| formula | space group | system | functional | result |
|---|---|---|---|---|
| Fm-3m Xe(100) on I-4 BAsO4(100) | - | - | r2SCAN+rVV10 with HSE06 band edges | valence band discontinuity ΔEv (positive if higher in Xe) 3.05 eV; conduction band discontinuity ΔEc (positive if higher in Xe) 3.28 eV |
| Nb-V-W compound NbV2W7 | P2/m | (100) surface plane | DFT (r2SCAN) | work function 3.94 eV |
| cubic sodium chloride (100)/trigonal tellurium(10-10) junction | - | - | r2SCAN+rVV10 | interface separation energy 0.179 J/m²; smallest cross-interface atomic separation 3.36 angstrom; interfacial dipole -0.0775 eV |
| cubic barium telluride (100)/orthorhombic lead bromide (100) junction | - | - | r2SCAN+rVV10 | interface separation energy 0.316 J/m²; smallest cross-interface atomic separation 3.16 angstrom; interfacial dipole -1.32 eV |